{"compound": "stibnite Sb2S3", "space_group": "Pnma", "system": "C on Sb's site, on the 4c site with 5 S neighbours at a mean 2.70 Å", "method": "r2SCAN+rVV10", "number of unpaired electrons (q = +1)": 0.0, "number of unpaired electrons (q = 0)": 1, "number of unpaired electrons (q = -1)": 0.0, "local magnetic moment on the C atom in charge state 0, within its PAW sphere [μB]": 0.29}
{"compound": "CuAu-I Ga0.5Al0.5As", "system": "vanadium substitutional on Ga, alloy with an ordered atomic arrangement", "method": "r2SCAN", "number of unpaired electrons (q = 0)": 2, "number of unpaired electrons (q = -1)": 3, "local magnetic moment on the V atom in charge state 0, within its PAW sphere [μB]": 1.96, "local magnetic moment on the V atom in charge state -1, within its PAW sphere [μB]": 2.40}
{"compound": "ordered Mg0.5Zn0.5Se", "space_group": "P-4m2, no. 115", "system": "Sn substitutional on Se, alloy with an ordered atomic arrangement", "method": "r2SCAN+rVV10", "remark": "a lower state may be missing; the spin is unsure", "number of unpaired electrons (q = +4)": 0.0}
{"compound": "YAl3N4", "space_group": "Cm", "system": "Pt on Al's site, an ordered alloy, on the 2a site with 4 N neighbours at a mean 1.95 Å", "method": "r2SCAN", "remark": "the spin is unsure", "number of unpaired electrons (q = +3)": 0.0, "number of unpaired electrons (q = +2)": 1, "number of unpaired electrons (q = 0)": 1, "number of unpaired electrons (q = -1)": 0.0, "number of unpaired electrons (q = -2)": 1, "number of unpaired electrons (q = -3)": 0.0}
{"compound": "Mg3CdTe4", "space_group": "P-43m", "system": "vanadium (V, which isn't a vacancy) on Cd's site, an ordered alloy", "method": "r2SCAN+rVV10", "number of unpaired electrons (q = +1)": 2, "number of unpaired electrons (q = 0)": 3, "local magnetic moment on the V atom in charge state +1, within its PAW sphere [μB]": 2.02, "local magnetic moment on the V atom in charge state 0, within its PAW sphere [μB]": 2.58}
{"compound": "rutile MgF2", "system": "Be substitutional on Mg", "method": "r2SCAN", "number of unpaired electrons (q = +1)": 1, "number of unpaired electrons (q = 0)": 0.0}
{"compound": "alpha-AlF3", "space_group": "R-3c, no. 167", "system": "Ag at an interstitial site", "method": "r2SCAN", "remark": "the spin is unsure; a lower state may be missing", "number of unpaired electrons (q = +2)": 1, "number of unpaired electrons (q = +1)": 0.0, "local magnetic moment on the Ag atom in charge state +2, within its PAW sphere [μB]": 0.64}
{"compound": "wurtzite BeO", "system": "Cr at an interstitial site", "method": "r2SCAN", "remark": "a lower state may be missing", "number of unpaired electrons (q = +4)": 2, "number of unpaired electrons (q = +3)": 3, "number of unpaired electrons (q = +2)": 2, "number of unpaired electrons (q = +1)": 1, "number of unpaired electrons (q = -2)": 2, "number of unpaired electrons (q = -3)": 3}
{"compound": "zinc-blende BP", "space_group": "F-43m, no. 216", "system": "Sr substitutional on B", "method": "r2SCAN", "number of unpaired electrons (q = +1)": 0.0, "number of unpaired electrons (q = 0)": 1, "number of unpaired electrons (q = -1)": 0.0, "local magnetic moment on the Sr atom in charge state 0, within its PAW sphere [μB]": 0.02}
{"compound": "tetragonal TiBaO3", "system": "Pd substitutional on Ti", "method": "r2SCAN", "remark": "the perfect host is probably unstable at 0 K; the spin is unsure", "number of unpaired electrons (q = 0)": 0.0, "number of unpaired electrons (q = -1)": 1, "number of unpaired electrons (q = -2)": 2, "local magnetic moment on the Pd atom in charge state -1, within its PAW sphere [μB]": 0.62, "local magnetic moment on the Pd atom in charge state -2, within its PAW sphere [μB]": 1.32}
{"compound": "ordered AlSb0.75As0.25", "space_group": "P-43m, no. 215", "system": "Pd at an interstitial site, alloy with an ordered atomic arrangement", "method": "r2SCAN+rVV10", "remark": "the spin is unsure; a lower state may be missing", "number of unpaired electrons (q = +1)": 1, "number of unpaired electrons (q = 0)": 0.0, "local magnetic moment on the Pd atom in charge state +1, within its PAW sphere [μB]": 0.30}
{"compound": "HfSiO4", "space_group": "I4_1/amd, no. 141", "system": "W substitutional on Si", "method": "r2SCAN", "remark": "the spin is unsure", "number of unpaired electrons (q = +2)": 0.0, "number of unpaired electrons (q = +1)": 1, "number of unpaired electrons (q = 0)": 2, "number of unpaired electrons (q = -1)": 3, "number of unpaired electrons (q = -3)": 1, "number of unpaired electrons (q = -4)": 0.0}